Calculated properties

With PBE, we obtain for the LaNi2Ge2 (100) surface (I4/mmm, no. 139) (8.3 Å film) a density of states within about 0.2 eV of the Fermi level of 0.646 states/eV per atom.